Calculated properties

r2SCAN+rVV10 predicts that a shorted Hf0.5Zr0.5O2-based FeCAP (Pca21 phase, (111) orientation) with Pt(111) electrodes (6 cation planes thick, ordered alloy, fcc Pt strained to fit the film, abrupt single-domain model, polarization counted from cubic fluorite, with 1/2 O removed for each outermost cation at its top interface, polarized away from the top interface, at the interface that the polarization points toward) (remark: not checked against measurements) has a N_contacts/A for O(film)–Pt(electrode) of 6.6 per nm², a shortest distance from a film oxygen atom to an electrode platinum atom of 2.07 Å, a ⟨d⟩ of O(film)–Pt(electrode) contacts of 2.13 Å, a N_contacts/A for Hf(film)–Pt(electrode) of 13.3 per nm², a shortest distance from a film hafnium atom to an electrode platinum atom of 2.80 Å and a ⟨d⟩ of Hf(film)–Pt(electrode) contacts of 3.25 Å.